Simulation summary

When the Ca$_3$Ga$_2$P$_4$(100) surface in #15 (Ga-terminated, with P beneath) is calculated with r2SCAN, the depth of empty surface states below the conduction band minimum is 0.15 eV and the half the trace of the surface stress tensor (tensile positive) is 0.8 N/m. We ran r2SCAN on the TaNb$_4$Se$_2$S$_2$(001) surface in #12 (Se-terminated, with Nb beneath) and found that its change in distance of the outermost Se atoms from the slab midplane on relaxation is 0.03 Å. We ran HSE06 on a learned potential's paths on Y migration by the interstitial mechanism in Y3ScO6 in Ia-3 (charge: 3, path: the easiest) and found that its diffusion energy barrier is 1.48 eV. When the (100) surface of Li2AgSn in F-43m (ending in half a plane of LiAg over LiSn) is calculated with r2SCAN, the half the trace of the surface stress tensor (tensile positive) is 0.7 N/m. When the tetragonal platinum(II) oxide(100) surface (terminated by half a plane of PtO$_2$, with Pt beneath) is calculated with r2SCAN, the change in distance of the outermost Pt atoms from the slab midplane on relaxation is -0.16 Å and the change in distance of the outermost O atoms from the slab midplane on relaxation is -0.09 Å. We ran r2SCAN on BiKP2S6(001) in P2_1, #4 (outermost layer a half-occupied layer of K, subsurface S, from the bulk band edges) and found that its ionization energy is 4.95 eV. When the (001) surface of Ca5Pd2Au in I4/mcm (ending in half a plane of Au over 2 Ca) is calculated with r2SCAN, the half the trace of the surface stress tensor (tensile positive) is -0.6 N/m. We ran r2SCAN+rVV10 with HSE06 band edges on F on S's site in Ge2SeS in Pmc21 (in the growth that favours it most) and found that its formation energy for E$_F$ in the middle of the band gap is 1.35 eV. When double perovskite Ba$_2$ScTaO$_6$ is calculated with r2SCAN with HSE06 band edges, the p-type pinning energy E$_{pin}$(p) − E$_{VBM}$ is 1.00 eV and the n-type doping limit (E$_{CBM}$ − E$_F$) is 0.04 eV. We ran r2SCAN on the Sr$_3$Sn$_2$O$_7$(100) surface in #63 (O-terminated, with Sr beneath) and found that its filled surface-state level above E$_v$ is 0.16 eV and its half the trace of the surface stress tensor (tensile positive) is 1.1 N/m. We ran r2SCAN+rVV10 on the ordered Hg$_{0.75}$Cd$_{0.25}$S(110) surface in #121 (Hg$_2$S$_2$-terminated, with HgCdS$_2$ beneath, from the bulk band edges) and found that its electron affinity χ is 5.80 eV. When N on O's site in CsNaTiO3 in Cmcm (site 8e at 0.29 0 0) is calculated with DD-RSH-CAM, the (+2/+1) level relative to the valence band maximum is 2.57 eV, the (+2/+1) level's depth below the conduction band minimum is 4.62 eV, the (+1/0) level relative to the valence band maximum is 3.16 eV, the (+1/0) level's depth below the conduction band minimum is 4.04 eV, the (0/-1) level relative to the valence band maximum is 3.62 eV and the (0/-1) level's depth below the conduction band minimum is 3.57 eV. When the (100) surface of Sc3ZrO6 in P21/m (ending in Sc over O and, on the other side, ending in O over O and Zr) is calculated with r2SCAN, the averaged surface energy E$_{surf}$ is 1.54 J m⁻² and the mean direction-averaged surface stress (tensile positive) is -0.8 N/m. When an O vacancy in ZnC$_6$H$_2$O$_4$N$_2$·2H$_2$O in #2 (Wyckoff position 2i (0.44, 0.29, 0.13), chemical potentials set by the decomposition products) is calculated with r2SCAN+rVV10 with HSE06 band edges (remark: further charges may be stable), the ΔE$_f$(q = +2) with the Fermi energy at the VBM is -2.76 eV and the ΔE$_f$(q = 0) with the Fermi energy at the VBM is 1.45 eV. When AgBa$_{8}$N$_{2}$ (001) in C2/m (terminated by a half layer of Ag over 3 Ba) is calculated with r2SCAN+rVV10, the change in distance of the outermost Ag atoms from the slab midplane on relaxation is 0.18 Å. When As2S3 (α, orpiment, P21/c) is measured, the formation enthalpy is -85.8 kJ/mol (298.15 K). We ran r2SCAN+rVV10 on anorpiment (arsenic trisulfide) and found that its ΔE$_f$ is -0.17 eV atom⁻¹.